C<sub>2</sub>H<sub>4</sub>(ads) → CH<sub>2</sub>CH(ads) + H(ads) on Al-terminated θ-phase CuAl<sub>2</sub>(001)
functional: rev-vdW-DF2
transition-state C–H bond length for the bond being broken: 1.79 angstrom
modulus of the imaginary harmonic frequency of the transition structure on a rigid slab: 1002 cm^-1
q<sub>ads</sub>(TS), net Bader charge: -2.05 e
zero-point vibrational energy correction to the forward reaction barrier: -0.18 eV

cyclo[C(CH<sub>2</sub>CH<sub>3</sub>)CH(O)CHCHCHCH](ads) + O(ads) → cyclo[C(CH<sub>2</sub>CH<sub>2</sub>)CH(O)CHCHCHCH](ads) + OH(ads) on Ru(10-11)
functional: rev-vdW-DF2
transition-state C–H bond length for the bond being broken: 1.48 angstrom
H-O bond length in the transition state (forming bond): 1.31 angstrom
modulus of the imaginary harmonic frequency of the transition structure on a rigid slab: 1532 cm^-1
q<sub>ads</sub>(TS), net Bader charge: -1.69 e
zero-point vibrational energy correction to the forward reaction barrier: -0.18 eV

surface reaction Ir(C<sub>2</sub>H<sub>5</sub>)Cl<sub>2</sub>_ads → Ir(C<sub>2</sub>H<sub>4</sub>)Cl<sub>2</sub>_ads + H_ads on single-crystal Ir(111)
functional: rev-vdW-DF2
remark: further bonds break past the saddle
transition-state C–H bond length for the bond being broken: 1.34 angstrom
modulus of the imaginary harmonic frequency of the transition structure on a rigid slab: 160 cm^-1
q<sub>ads</sub>(TS), net Bader charge: -0.27 e
zero-point vibrational energy correction to the forward reaction barrier: -0.12 eV

surface reaction CH<sub>3</sub>CHCH_ads → CH<sub>3</sub>CCH_ads + H_ads on single-crystal Rh(111)
functional: rev-vdW-DF2
transition-state C–H bond length for the bond being broken: 1.46 angstrom
modulus of the imaginary harmonic frequency of the transition structure on a rigid slab: 640 cm^-1
q<sub>ads</sub>(TS), net Bader charge: -0.21 e
zero-point vibrational energy correction to the forward reaction barrier: -0.10 eV

H loss from cyclo[CH(CH<sub>2</sub>CH<sub>3</sub>)CH<sub>2</sub>CH<sub>2</sub>CH<sub>2</sub>CH<sub>2</sub>]* to the surface, giving cyclo[C(CH<sub>2</sub>CH<sub>3</sub>)CH<sub>2</sub>CH<sub>2</sub>CH<sub>2</sub>CH<sub>2</sub>]* + H*, on Mo(110)
functional: rev-vdW-DF2
transition-state C–H bond length for the bond being broken: 1.56 angstrom
modulus of the imaginary harmonic frequency of the transition structure on a rigid slab: 862 cm^-1
q<sub>ads</sub>(TS), net Bader charge: -0.41 e
zero-point vibrational energy correction to the forward reaction barrier: -0.20 eV

cyclo[C(CHCH)CHCHCHCH](ads) + O(ads) → cyclo[C(CHC)CHCHCHCH](ads) + OH(ads) on Co(0001)
functional: rev-vdW-DF2
remark: close to its periodic image, so may depend on the cell's size
transition-state C–H bond length for the bond being broken: 1.43 angstrom
H-O bond length in the transition state (forming bond): 1.25 angstrom
modulus of the imaginary harmonic frequency of the transition structure on a rigid slab: 1531 cm^-1
q<sub>ads</sub>(TS), net Bader charge: -1.62 e
zero-point vibrational energy correction to the forward reaction barrier: -0.12 eV

HCO(ads) → CO(ads) + H(ads) on CoSi<sub>2</sub>(110) with mixed Co/Si termination
functional: rev-vdW-DF2
remark: the saddle is mainly another motion than the bond's breaking
transition-state C–H bond length for the bond being broken: 1.13 angstrom
modulus of the imaginary harmonic frequency of the transition structure on a rigid slab: 129 cm^-1
q<sub>ads</sub>(TS), net Bader charge: -0.37 e
zero-point vibrational energy correction to the forward reaction barrier: -0.07 eV

CH<sub>3</sub>N(CH<sub>2</sub>)CH<sub>2</sub>CN(CH<sub>3</sub>)CH<sub>3</sub>* + O* → CH<sub>3</sub>N(CH)CH<sub>2</sub>CN(CH<sub>3</sub>)CH<sub>3</sub>* + OH* step on the (111) surface of Ni
functional: rev-vdW-DF2
transition-state C–H bond length for the bond being broken: 1.50 angstrom
H-O bond length in the transition state (forming bond): 1.25 angstrom
modulus of the imaginary harmonic frequency of the transition structure on a rigid slab: 1604 cm^-1
q<sub>ads</sub>(TS), net Bader charge: -1.21 e
zero-point vibrational energy correction to the forward reaction barrier: -0.20 eV

surface reaction CH<sub>3</sub>CH<sub>2</sub>CH<sub>2</sub>_ads → CH<sub>3</sub>CHCH<sub>2</sub>_ads + H_ads on single-crystal W(110)
functional: rev-vdW-DF2
transition-state C–H bond length for the bond being broken: 1.52 angstrom
modulus of the imaginary harmonic frequency of the transition structure on a rigid slab: 960 cm^-1
q<sub>ads</sub>(TS), net Bader charge: -0.67 e
zero-point vibrational energy correction to the forward reaction barrier: -0.13 eV

decomposition C<sub>2</sub>H<sub>5</sub>* → CH<sub>3</sub>CH* + H* over Si-terminated IrSi(011), indexed with b < a < c
functional: rev-vdW-DF2
transition-state C–H bond length for the bond being broken: 1.67 angstrom
modulus of the imaginary harmonic frequency of the transition structure on a rigid slab: 644 cm^-1
q<sub>ads</sub>(TS), net Bader charge: -0.62 e
zero-point vibrational energy correction to the forward reaction barrier: -0.13 eV

OCHC(O)O* + O* → OC(O)CO* + OH* step on the (111) surface of Cu
functional: rev-vdW-DF2
transition-state C–H bond length for the bond being broken: 1.44 angstrom
H-O bond length in the transition state (forming bond): 1.18 angstrom
modulus of the imaginary harmonic frequency of the transition structure on a rigid slab: 997 cm^-1
q<sub>ads</sub>(TS), net Bader charge: -1.35 e
zero-point vibrational energy correction to the forward reaction barrier: -0.18 eV